Simulation summary

Ag1 In1 La1 Mg1 (F-43m), Sn_In center, site fraction 1/8 | HLE17 | density of states N(E) averaged over approximately E_F ± 0.4 eV: 1.024 states/eV per atom
Mn5 O8 (R-3m), Cl_O center (3-fold site), site fraction 1/16 | PBEsol | density of states N(E) averaged over approximately E_F ± 0.4 eV: 0.485 states/eV per atom | spin polarisation near the Fermi level: -55.13 % | total spin moment m_s of the cell: 30.17 μB | maximum spin magnetic moment on a single atom: 3.743 μB
As1 La4 P1 Sb2 (P2/m), S_Sb center (site 2 of 2), site fraction 1/8 | PBEsol | density of states N(E) averaged over approximately E_F ± 0.4 eV: 0.200 states/eV per atom
1T-zirconium(IV) telluride, Ca_Zr center, site fraction 1/9 | TM (remark: doubtful) | density of states N(E) averaged over approximately E_F ± 0.4 eV: 0.294 states/eV per atom
Al3 Co1 Ti2 (P63/mmc), Ru_Co center, doped with 25% ruthenium | PBEsol | density of states N(E) averaged over approximately E_F ± 0.4 eV: 0.973 states/eV per atom | spin polarisation near the Fermi level: 3.15 % | total spin moment m_s of the cell: 5.578 μB | maximum spin magnetic moment on a single atom: 0.531 μB
C1 Hf3 N3 Zr3 (P1), Hf_Zr^{0} center (next to 2 C and 4 N), supercell size: 30 atoms | r²SCAN | density of states N(E) averaged over approximately E_F ± 0.4 eV: 0.502 states/eV per atom
Cu1 Ga1 Pt2 (P4/mmm), Au_Pt center, doped with 6.25% gold | HSE06 | density of states N(E) averaged over approximately E_F ± 0.4 eV: 0.176 states/eV per atom
Hf1 S2 Sn1 Te2 (P-3m1) | OFR2 (remark: doubtful) | density of states N(E) averaged over approximately E_F ± 0.4 eV: 0.197 states/eV per atom
Cu1 Ni1 Sb2 Sr2 (P-6m2), V_Sb^{0} center (next to 3 Cu), supercell size: 24 atoms | TPSS (remark: doubtful) | density of states N(E) averaged over approximately E_F ± 0.4 eV: 0.420 states/eV per atom
Li1 O9 Ru2 Sr3 (P-3), H_i^{0} center, supercell size: 45 atoms | r2SCAN-L | density of states N(E) averaged over approximately E_F ± 0.4 eV: 0.588 states/eV per atom
Al1 Hf1 In1 Zr1 (P4mm), Hf_i^{0} center, supercell size: 32 atoms | HSE06 | density of states N(E) averaged over approximately E_F ± 0.4 eV: 0.494 states/eV per atom
Ca5 Mg1 (P-62m), Ca_Mg^{0} center, supercell size: 36 atoms | HSEsol | density of states N(E) averaged over approximately E_F ± 0.4 eV: 0.867 states/eV per atom